According to GGA-PBEsol, TiSi4C5 (Cm) has a shear modulus (Hill average) of 117.5 GPa, a Young's modulus (Hill average) of 296.6 GPa and a Poisson's ratio (Hill average) of 0.262.

According to r²SCAN, Te<sub>I</sub> in I<sub>6</sub>PbTh (#163) (1 in 24) has a calculated widest gap near the Fermi level of 1.502 eV and a calculated gap between filled and empty levels of 0.759 eV.

At the HSE level, neutral Rh<sub>i</sub> in Al<sub>5</sub>RhZr (#123) (28-atom cell) shows a density of states within about 0.4 eV of the Fermi level of 0.225 states/eV per atom.

According to r²SCAN, neutral V<sub>P</sub> (8-fold site) in Cu<sub>2</sub>KP<sub>2</sub>Rb<sub>3</sub> (#6) (32-atom cell, from the pure elements) has a formation energy of 3.91 eV.

According to GGA-PBEsol, the NbTa<sub>2</sub> (10-10) surface (#164) (4.0 Å film) has a surface energy of 2.95 J/m2.

According to GGA-PBEsol, AlN<sub>2</sub>Sc (#26) has a volume of 11.7 Å³/atom.

At the r²SCAN level, Nb<sub>2</sub>S<sub>5</sub>Se<sub>3</sub>W<sub>2</sub> (#1) shows a density of states within about 0.4 eV of the Fermi level of 0.363 states/eV per atom.

According to HSE, AgCd2InS4 (Cm) has a calculated widest gap near the Fermi level of 1.263 eV and a calculated gap between filled and empty levels of 1.263 eV.